Task: estimate the transition-state theory on optB88-vdW//r²SCAN+rVV10 result for the reaction [C4H9S]* + Zr(NMe2)4 → NMe2* + [C4H9S]Zr(NMe2)3 (Zr(NMe2)4 = tetrakis(dimethylamido)zirconium) at a full inhibitor layer of butanethiol (bound by BuSH → C4H9S* + ½ H2; 6.1 per nm²), less one molecule per cell, on clean copper (111) surface (1.48 nm² cell, gas at 10 Pa) (remark: not checked against measurements; a higher saddle may lie on the way; a surface atom is drawn up, over an unknown barrier; an inhibitor lifts off the surface, over an unknown barrier; from a constrained structure, not a true saddle; the true top may be higher; with estimated vibrations).
Answer: log10(k/s⁻¹) from the adsorbed state at 250 °C -11.1

Task: estimate the transition-state theory on ωB97M-V//r²SCAN+rVV10 result for the reaction OH* + APTES → C9H22NO3Si* + H2O (APTES = (3-aminopropyl)triethoxysilane) on amorphous SiO2 surface with an OH density of 4.1 nm⁻² (1.45 nm² cell, gas at 10 Pa) (remark: r2SCAN+rVV10 missed its lab check on sticking probabilities; a lower path may exist; one patch of a glass that a learned potential made; the slab has a lower form; with estimated vibrations).
Answer: log10(k/s⁻¹) from the adsorbed state at 250 °C -3.2

Task: estimate the transition-state theory on rev-vdW-DF2//r²SCAN+rVV10 result for the reaction AcOH → OAc* + H* (by O-H scission; AcOH = acetic acid) on amorphous TiO2 surface with an OH density of 4.1 nm⁻² (1.46 nm² cell, gas at 10 Pa) (remark: this method missed its lab check on sticking probabilities; one patch of a glass that a learned potential made; with estimated vibrations).
Answer: log10(k/s⁻¹) from the adsorbed state at 250 °C 10.8

Q: What does transition-state theory on rev-vdW-DF2//r²SCAN+rVV10 give for the reaction [C6H5N]H* + AlEt3 → [C6H5N]AlEt2* + C2H6 (AlEt3 = triethylaluminium) at a full inhibitor layer of aniline (bound by aniline → C6H6N* + ½ H2; 1.9 per nm²) on clean ruthenium (0001) surface (1.57 nm² cell, gas at 10 Pa) (remark: not checked against measurements; a higher saddle may lie on the way; with estimated vibrations)?
A: The log10(k/s⁻¹) from the adsorbed state at 250 °C is 2.9.

Task: estimate the transition-state theory on ωB97M-V//r²SCAN+rVV10 result for the reaction O-[C5H13O2Si]* + MoO2Cl2 → O-MoO2Cl* + [C5H13O2Si]Cl at a full inhibitor layer of trimethoxy(propyl)silane (bound by Si(nPr)(OMe)3 + H* → SiC5H13O2* + CH4O; 1.6 per nm²), less one molecule per cell, on amorphous Ta2O5 with 4.7 OH per nm² (1.27 nm² cell, gas at 10 Pa) (remark: not checked against measurements; an unconfirmed saddle; one patch of a glass that a learned potential made; the slab has a lower form; with estimated vibrations).
Answer: log10(k/s⁻¹) from the adsorbed state at 400 °C -1.6

Q: What does transition-state theory on HSE06-D3(BJ)//r²SCAN+rVV10 give for the reaction O-H* + Ru(EtCp)2 → O-Ru(EtCp)* + EtCpH (Ru(EtCp)2 = bis(ethylcyclopentadienyl)ruthenium) at a full inhibitor layer of acetic acid (bound by AcOH + OH* → C2H3O2* + H2O; 5.4 per nm²) on amorphous Al2O3 surface with an OH density of 7.2 nm⁻² (1.11 nm² cell, gas at 10 Pa) (remark: not checked against measurements; crowded by its periodic images; from a constrained structure, not a true saddle; one patch of a glass that a learned potential made; the reference layer relaxed to a lower form; the slab has a lower form; with estimated vibrations)?
A: The log10(k/s⁻¹) from the adsorbed state at 250 °C is -52.3.

Q: What does transition-state theory on rev-vdW-DF2//r²SCAN+rVV10 give for the reaction Mo(CO)6 → Mo(CO)5* + CO at a full inhibitor layer of acetylacetone (enol) (bound by Hacac + NH2* → C5H7O2* + NH3; 3.4 per nm²), less one molecule per cell, on amorphous Si3N4 with 4.3 NH2 and 4.3 NH per nm² (1.16 nm² cell, gas at 10 Pa) (remark: not checked against measurements; from a constrained structure, not a true saddle; its edge-sharing tetrahedra may be unusually reactive; one patch of a glass that a learned potential made; the slab has a lower form; with estimated vibrations)?
A: The log10(k/s⁻¹) from the adsorbed state at 250 °C is -7.7.

Q: What does transition-state theory on HSE06-D3(BJ)//r²SCAN+rVV10 give for the reaction O-H* + Hf(MeCp)2Me(OMe) → O-Hf(MeCp)2(OMe)* + CH4 (Hf(MeCp)2Me(OMe) = methoxo(methyl)bis(methylcyclopentadienyl)hafnium) at a full inhibitor layer of (dimethylamino)trimethylsilane (bound by SiMe3(NMe2) + H* → SiC3H9* + C2H7N; 2.5 per nm²) on amorphous HfO2 surface with an OH density of 6.7 nm⁻² (1.19 nm² cell, gas at 10 Pa) (remark: not checked against measurements; a spectator ligand has slipped on or left its metal; one patch of a glass that a learned potential made; with estimated vibrations)?
A: The log10(k/s⁻¹) from the adsorbed state at 250 °C is -15.1.